Computed values

Q: What does LAK on r2SCAN geometries give for an O atom (bonded to 3 In and 1 Zn; 3.45 Å from the defect) at an O vacancy (charge 0; the missing O was bonded to 2 In and 1 Zn; nearest metals In at 1.8 Å, Zn at 2.0 Å, In at 2.1 Å, In at 3.5 Å and Ga at 3.5 Å) in non-crystalline In–Ga–Zn oxide with [In]:[Ga]:[Zn] = 4:2:3 (remark: such values missed their lab check; a learned potential made the glass)?
A: The ¹⁷O C_Q is 1.60 MHz.

Task: estimate the HSE06 on r2SCAN geometries result for an O atom (bonded to 3 Ga at 1.85 to 1.89 Å) in In-Ga-O in the amorphous phase (In:Ga at. ratio 1:1) (quenched sample no. 8, free of defects) (remark: such values missed their lab check; a learned potential made the glass).
Answer: ¹⁷O C_Q 4.65 MHz

Q: What does HSE06 on r2SCAN geometries give for an O atom (bonded to 3 In and 1 Ga; 3.02 Å from the defect) at an O vacancy holding one H (charge -1; as H on metal; the missing O was bonded to 3 In and 1 Ga; nearest metals In at 2.1 Å, In at 2.2 Å, Ga at 2.5 Å, In at 2.7 Å and In at 3.6 Å) in In-Ga-O in the amorphous phase (In:Ga at. ratio 3:1) (remark: such values missed their lab check; a learned potential made the glass; it may ionize in a larger cell; metals trap two of the electrons, and in HSE06 such forms are almost never as stable as charge +1)?
A: The ¹⁷O C_Q is 2.82 MHz.

Task: estimate the LAK on r2SCAN geometries result for an O atom (bonded to 2 In, 1 Ga and 1 Zn; 3.10 Å from the defect) at an O vacancy (charge 0; the missing O was bonded to 1 In, 1 Ga and 1 Zn; nearest metals Ga at 1.7 Å, Zn at 1.7 Å, In at 2.2 Å, In at 3.0 Å and Zn at 3.3 Å) in non-crystalline In–Ga–Zn oxide with [In]:[Ga]:[Zn] = 2:1:3 (remark: such values missed their lab check; a learned potential made the glass).
Answer: ¹⁷O C_Q -1.41 MHz

Task: estimate the LAK on r2SCAN geometries result for an O atom (bonded to 1 In, 1 Ga and 1 Zn; 3.61 Å from the defect) at an O vacancy (charge 0; the missing O was bonded to 2 Ga and 1 Zn; nearest metals Zn at 1.5 Å, Ga at 1.8 Å, Ga at 2.1 Å, Zn at 3.1 Å and Zn at 3.3 Å) in amorphous In-Ga-Zn oxide (In:Ga:Zn = 1:1:2) (remark: such values missed their lab check; a learned potential made the glass; includes a lasting rearrangement of the glass).
Answer: ¹⁷O C_Q -3.45 MHz

Q: What does r²SCAN give for an O atom (bonded to 1 In and 2 Ga; 2.81 Å from the defect) at an O vacancy holding two H (charge +2; as one H on metal and a hydroxyl; the missing O was bonded to 2 Ga and 2 Zn; nearest metals Zn at 1.5 Å, Ga at 1.9 Å, Zn at 2.2 Å, Ga at 2.3 Å and Ga at 3.3 Å) in amorphous In-Ga-Zn oxide (In:Ga:Zn = 1:3:2) (remark: such values missed their lab check; a learned potential made the glass)?
A: The ¹⁷O C_Q is 4.87 MHz and the η (EFG) is 0.59.

Q: What does r²SCAN give for an O atom (bonded to 2 In, 1 Ga and 1 Zn; 3.47 Å from the defect) at an O vacancy (charge 0; the missing O was bonded to 2 In, 1 Ga and 1 Zn; nearest metals Zn at 1.7 Å, Ga at 1.7 Å, In at 2.4 Å, In at 2.4 Å and Ga at 3.3 Å) in non-crystalline In–Ga–Zn oxide with [In]:[Ga]:[Zn] = 4:1:1 (remark: such values missed their lab check; a learned potential made the glass)?
A: The ¹⁷O C_Q is -2.70 MHz and the η (EFG) is 0.55.

Q: What does r²SCAN give for an O atom (bonded to 2 In and 2 Zn; 2.38 Å from the defect) at interstitial H (charge -1; as H on metal; nearest metals Zn at 1.6 Å, Zn at 1.9 Å, In at 2.0 Å, Zn at 2.2 Å and In at 3.4 Å) in non-crystalline In–Ga–Zn oxide with [In]:[Ga]:[Zn] = 5:1:6 (remark: such values missed their lab check; a learned potential made the glass; usually not the lowest form at this charge)?
A: The ¹⁷O C_Q is -2.76 MHz and the η (EFG) is 0.59.

Q: What does HSE06 on r2SCAN geometries give for an O atom (bonded to 3 In and 1 Ga at 1.85 to 2.35 Å) in non-crystalline In–Ga–Zn oxide with [In]:[Ga]:[Zn] = 3:2:1 (quenched sample no. 5, free of defects) (remark: such values missed their lab check; a learned potential made the glass)?
A: The ¹⁷O C_Q is -2.83 MHz.

Task: estimate the LAK on r2SCAN geometries result for an O atom (bonded to 1 Ga and 2 Zn; 3.65 Å from the defect) at an O vacancy holding one H (charge +1; as H on metal; the missing O was bonded to 1 In, 1 Ga and 1 Zn; nearest metals Ga at 1.8 Å, Zn at 2.3 Å, In at 2.6 Å, Ga at 3.2 Å and Zn at 3.3 Å) in non-crystalline In–Ga–Zn oxide with [In]:[Ga]:[Zn] = 1:2:1 (remark: such values missed their lab check; a learned potential made the glass).
Answer: ¹⁷O C_Q 4.76 MHz

Q: What does r²SCAN give for an O atom (bonded to 3 In and 1 Ga at 1.89 to 2.40 Å) in non-crystalline In–Ga–Zn oxide with [In]:[Ga]:[Zn] = 3:1:1 (quenched sample no. 6, free of defects) (remark: such values missed their lab check; a learned potential made the glass)?
A: The ¹⁷O C_Q is -3.15 MHz and the η (EFG) is 0.76.

Task: estimate the LAK on r2SCAN geometries result for an O atom (bonded to 1 In and 2 Ga; 3.55 Å from the defect) at interstitial H (charge -1; as H on metal; nearest metals Ga at 1.6 Å, Ga at 1.6 Å, Ga at 2.5 Å, Ga at 3.1 Å and Ga at 3.3 Å) in non-crystalline In–Ga–Zn oxide with [In]:[Ga]:[Zn] = 1:4:1 (remark: such values missed their lab check; a learned potential made the glass; usually not the lowest form at this charge; includes a lasting rearrangement of the glass).
Answer: ¹⁷O C_Q 5.13 MHz

Q: What does LAK on r2SCAN geometries give for an O atom (bonded to 2 In, 1 Ga and 1 Zn; 3.79 Å from the defect) at interstitial H (charge -1; as H on metal; nearest metals Ga at 1.9 Å, In at 1.9 Å, Ga at 3.0 Å, Ga at 3.2 Å and Ga at 3.3 Å) in non-crystalline In–Ga–Zn oxide with [In]:[Ga]:[Zn] = 2:3:1 (remark: such values missed their lab check; a learned potential made the glass; usually not the lowest form at this charge)?
A: The ¹⁷O C_Q is 1.40 MHz.

Task: estimate the r²SCAN result for an O atom (bonded to 3 In and 1 Ga; 2.88 Å from the defect) at an O vacancy with one H 3.6 Å away (charge -1; as H on metal; the missing O was bonded to 3 In and 1 Zn; the metals nearest to the vacant site are In at 1.7 Å, In at 2.0 Å, In at 2.3 Å, In at 3.5 Å and In at 3.9 Å) in non-crystalline In–Ga–Zn oxide with [In]:[Ga]:[Zn] = 10:1:1 (remark: such values missed their lab check; a learned potential made the glass; it may ionize in a larger cell; metals trap two of the electrons, and in HSE06 such forms are almost never as stable as charge +1).
Answer: ¹⁷O C_Q -3.21 MHz and η (EFG) 0.56

Q: What does LAK on r2SCAN geometries give for an O atom (bonded to 4 In; 3.16 Å from the defect) at an O vacancy holding one H (charge +1; as H on metal; the missing O was bonded to 3 In; nearest metals In at 2.0 Å, In at 2.3 Å, In at 2.4 Å, In at 3.1 Å and In at 3.2 Å) in amorphous In-Zn oxide (In:Zn = 2:1) (remark: such values missed their lab check; a learned potential made the glass; the structure isn't a minimum in HSE06)?
A: The ¹⁷O C_Q is 3.05 MHz.

Q: What does r²SCAN give for an O atom (bonded to 2 Ga and 1 Zn; 1.94 Å from the defect) at interstitial H (charge -1; as a hydroxyl; nearest metals Ga at 2.5 Å, Zn at 2.5 Å, Ga at 2.6 Å, Ga at 2.7 Å and Ga at 2.9 Å) in Ga-Zn-O in the amorphous phase (Ga:Zn at. ratio 5:1) (remark: such values missed their lab check; a learned potential made the glass; metals trap two of the electrons)?
A: The ¹⁷O C_Q is 5.02 MHz and the η (EFG) is 0.51.

Q: What does r²SCAN give for an O atom (neighbours Ga at 1.94 Å (which has 4 O), Zn at 2.01 Å (4 O), Zn at 2.04 Å (4 O), Ga at 2.14 Å (4 O); 2.61 Å from the defect) at an O vacancy (charge 0; the missing O was bonded to 3 Ga; nearest metals Ga at 1.6 Å, Ga at 1.7 Å, Ga at 2.4 Å, Zn at 3.0 Å and Zn at 3.4 Å) in Ga-Zn-O in the amorphous phase (Ga:Zn at. ratio 1:1) (remark: such values missed their lab check; a learned potential made the glass)?
A: The ¹⁷O C_Q is 1.51 MHz and the η (EFG) is 0.29.

Q: What does HSE06 on r2SCAN geometries give for an O atom (bonded to 4 In; 2.96 Å from the defect) at an O vacancy (charge 0; the missing O was bonded to 3 In; nearest metals In at 1.7 Å, In at 1.8 Å, In at 2.1 Å, In at 3.5 Å and In at 3.8 Å) in In-Zn-O in the amorphous phase (In:Zn at. ratio 5:1) (remark: such values missed their lab check; a learned potential made the glass; it may ionize in a larger cell)?
A: The ¹⁷O C_Q is 2.44 MHz.

Task: estimate the HSE06 on r2SCAN geometries result for an O atom (bonded to 3 Ga; 3.73 Å from the defect) at an O vacancy holding one H (charge +1; as H on metal; the missing O was bonded to 1 In and 2 Ga; nearest metals Ga at 1.9 Å, Ga at 2.1 Å, In at 2.2 Å, Ga at 3.6 Å and Ga at 3.6 Å) in In-Ga-O in the amorphous phase (In:Ga at. ratio 1:5) (remark: such values missed their lab check; a learned potential made the glass).
Answer: ¹⁷O C_Q 5.52 MHz

Task: estimate the HSE06 on r2SCAN geometries result for an O atom (bonded to 3 Zn; 2.81 Å from the defect) at an O vacancy holding two H (charge +2; as one H on metal and a hydroxyl; the missing O was bonded to 1 Ga and 3 Zn; nearest metals Ga at 1.8 Å, Zn at 1.9 Å, Zn at 2.5 Å, Ga at 3.2 Å and Zn at 3.2 Å) in Ga-Zn-O in the amorphous phase (Ga:Zn at. ratio 1:5) (remark: such values missed their lab check; a learned potential made the glass).
Answer: ¹⁷O C_Q 3.39 MHz

Q: What does HSE06 on r2SCAN geometries give for an O atom (bonded to 2 Ga and 2 Zn at 1.86 to 2.24 Å) in Ga-Zn-O in the amorphous phase (Ga:Zn at. ratio 2:1) (quenched sample no. 3, free of defects) (remark: such values missed their lab check; a learned potential made the glass)?
A: The ¹⁷O C_Q is 3.58 MHz.

Task: estimate the r²SCAN result for an O atom (bonded to 3 Ga; 3.48 Å from the defect) at interstitial H (charge -1; as H on metal; nearest metals Ga at 1.5 Å, Ga at 2.2 Å, Ga at 2.7 Å, Ga at 2.8 Å and Ga at 2.9 Å) in amorphous Ga2O3 (remark: such values missed their lab check; a learned potential made the glass; usually not the lowest form at this charge).
Answer: ¹⁷O C_Q 5.39 MHz and η (EFG) 0.57

Q: What does LAK on r2SCAN geometries give for an O atom (bonded to 3 In; 3.97 Å from the defect) at an O vacancy with one H 2.5 Å away (charge -1; as H on metal; the missing O was bonded to 1 In and 2 Zn; the metals nearest to the vacant site are Zn at 1.2 Å, In at 1.9 Å, Zn at 2.8 Å, Ga at 3.1 Å and Ga at 3.4 Å) in amorphous InGaZnO4 of low density (5.24 g/cm³) (remark: such values missed their lab check; a learned potential made the glass; metals trap two of the electrons, and in HSE06 such forms are almost never as stable as charge +1)?
A: The ¹⁷O C_Q is 3.89 MHz.

Q: What does LAK on r2SCAN geometries give for an O atom (bonded to 4 In; 3.40 Å from the defect) at interstitial H (charge -1; as a hydroxyl; nearest metals In at 2.6 Å, In at 2.7 Å, In at 2.7 Å, In at 2.9 Å and In at 3.5 Å) in amorphous In2O3 (remark: such values missed their lab check; a learned potential made the glass; it may ionize in a larger cell; metals trap two of the electrons, and in HSE06 such forms are almost never as stable as charge +1; includes a lasting rearrangement of the glass)?
A: The ¹⁷O C_Q is 2.65 MHz.

Task: estimate the LAK on r2SCAN geometries result for an O atom (bonded to 2 In and 2 Ga; 2.75 Å from the defect) at interstitial H (charge +1; as a hydroxyl; nearest metals Ga at 2.4 Å, Ga at 2.5 Å, In at 2.5 Å, Ga at 2.6 Å and In at 2.8 Å) in In-Ga-O in the amorphous phase (In:Ga at. ratio 1:2) (remark: such values missed their lab check; a learned potential made the glass).
Answer: ¹⁷O C_Q 2.78 MHz

Task: estimate the r²SCAN result for an O atom (bonded to 1 Ga and 3 Zn; 2.62 Å from the defect) at an O vacancy holding one H (charge -1; as H on metal; the missing O was bonded to 1 Ga and 2 Zn; nearest metals Zn at 1.5 Å, Ga at 1.6 Å, Zn at 1.9 Å, Ga at 3.2 Å and Zn at 3.2 Å) in amorphous Ga-Zn oxide (Ga:Zn = 1:2) (remark: such values missed their lab check; a learned potential made the glass; metals trap two of the electrons, and in HSE06 such forms are almost never as stable as charge +1).
Answer: ¹⁷O C_Q -2.19 MHz and η (EFG) 0.42

Task: estimate the r²SCAN result for an O atom (bonded to 2 In and 2 Zn; 2.92 Å from the defect) (the lower in coupling of 2 such) at an O vacancy (charge +2; the missing O was bonded to 2 In and 2 Zn; nearest metals Zn at 2.3 Å, Zn at 2.3 Å, In at 2.7 Å, In at 3.0 Å and Zn at 3.0 Å) in In-Zn-O in the amorphous phase (In:Zn at. ratio 1:2) (remark: such values missed their lab check; a learned potential made the glass).
Answer: ¹⁷O C_Q -2.89 MHz and η (EFG) 0.72

Task: estimate the LAK on r2SCAN geometries result for an O atom (bonded to 3 In and 1 Zn; 3.20 Å from the defect) at an O vacancy (charge 0; the missing O was bonded to 1 In and 3 Zn; nearest metals Zn at 1.7 Å, Zn at 1.7 Å, Zn at 1.7 Å, In at 2.5 Å and In at 3.4 Å) in amorphous In-Zn oxide (In:Zn = 1:5) (remark: such values missed their lab check; a learned potential made the glass).
Answer: ¹⁷O C_Q 2.88 MHz

Task: estimate the HSE06 on r2SCAN geometries result for an O atom (bonded to 2 In and 1 Zn; 2.03 Å from the defect) at interstitial H (charge -1; as a hydroxyl; nearest metals Zn at 2.4 Å, In at 2.5 Å, Zn at 2.7 Å, In at 2.9 Å and In at 3.0 Å) in amorphous In-Ga-Zn oxide (In:Ga:Zn = 2:1:2) (remark: such values missed their lab check; a learned potential made the glass; it may ionize in a larger cell; metals trap two of the electrons, and in HSE06 such forms are almost never as stable as charge +1).
Answer: ¹⁷O C_Q 5.51 MHz

Task: estimate the HSE06 on r2SCAN geometries result for an O atom (bonded to 4 In; 3.95 Å from the defect) at interstitial H (charge -1; as H on metal; nearest metals Zn at 1.7 Å, In at 1.8 Å, In at 2.8 Å, In at 2.8 Å and Ga at 3.4 Å) in non-crystalline In–Ga–Zn oxide with [In]:[Ga]:[Zn] = 3:1:2 (remark: such values missed their lab check; a learned potential made the glass; usually not the lowest form at this charge).
Answer: ¹⁷O C_Q 3.77 MHz

Q: What does HSE06 on r2SCAN geometries give for an O atom (bonded to 1 In and 2 Ga at 1.83 to 2.16 Å) in amorphous In-Ga oxide (In:Ga = 2:1) (defect-free, quenched sample 7) (remark: such values missed their lab check; a learned potential made the glass)?
A: The ¹⁷O C_Q is 2.36 MHz.